Formula & Space group & Case & Functional & Result \\
\hline
ordered SnTe$_{0.2}$Se$_{0.8}$(0 1 0) surface & C2/m & Sn$_5$TeSe$_4$-terminated, with Sn$_5$TeSe$_4$ beneath & r²SCAN+rVV10 & outer atoms move out from slab middle (Te) 0.13 Å; outer atoms move out from slab middle (Se) -0.18 Å \\
LaZnSbO & P4/nmm & (101) surface, ending in Sb over ZnO & r2SCAN meta-GGA & outer atoms move out from slab middle (Sb) 0.20 Å \\